Calculated properties

At the PBEsol level, trigonal ordered ZnSe<sub>0.5</sub>S<sub>0.5</sub> (P3m1) (+1% uniaxial strain parallel to [11-20]) shows a wavenumber of the lowest-lying optical phonon at the Brillouin zone centre (negative if imaginary) of 44.78 cm⁻¹, an orientationally averaged electronic relative permittivity ε<sub>r</sub>,∞ of 6.639 and a zero-frequency electronic refractive index (directional average) of 2.577.
According to PET-OMAD-S+D3(BJ) (machine-learned potential), Ga2AlAs3 (Imm2) (+2% biaxial strain in the (001) plane, other dimensions held) has a wavenumber of the lowest-lying optical phonon at the Brillouin zone centre (negative if imaginary) of 72.96 cm⁻¹.
At the r2SCAN level, SnSi3O8 (Immm) (remark: doubtful: two programs disagree under PBEsol) shows a wavenumber of the lowest-lying optical phonon at the Brillouin zone centre (negative if imaginary) of -48.02 cm⁻¹.
According to PET-OMat-S (machine-learned potential), monoclinic Cr<sub>7</sub>W (P2/m) has a wavenumber of the lowest-lying optical phonon at the Brillouin zone centre (negative if imaginary) of 121.4 cm⁻¹.
At the PW91 level, rutile O<sub>2</sub>Sn (P4<sub>2</sub>/mnm) (-0.75% uniaxial strain parallel to [100]) shows a wavenumber of the lowest-lying optical phonon at the Brillouin zone centre (negative if imaginary) of 108.0 cm⁻¹.
At the GFN1-xTB (tight binding) level, In2GaN3 (P-3m1) (+1.5% biaxial strain in the (10-10) plane) shows a wavenumber of the lowest-lying optical phonon at the Brillouin zone centre (negative if imaginary) of 80.00 cm⁻¹.
According to r2SCAN, hcp Ir (biaxially strained by +2% in the (0001) plane, cell otherwise fixed) has a wavenumber of the lowest-lying optical phonon at the Brillouin zone centre (negative if imaginary) of 116.5 cm⁻¹.
According to PBE, NbMo (Cmmm) (+0.75% shear strain between [010] and [100]) has a wavenumber of the lowest-lying optical phonon at the Brillouin zone centre (negative if imaginary) of 190.0 cm⁻¹.